Computed values

Crystal  Method  Remark  Transition-state N–C bond length for the bond being broken [Å]  Transition-state imaginary-mode wavenumber with immobile slab atoms, sign dropped [cm-1]  net adsorbate charge at the transition state from Bader analysis [e]  ΔZPE‡ (forward) [eV]
splitting of CHN(C)CHCHN* into CHCHN* + CHNC* on the mixed cobalt/silicon-terminated CoSi2(110) surface  rev-vdW-DF2  the barrier may be far too high, as the path may not begin at the reactant's lowest pose  2.09  272  -3.04  -0.08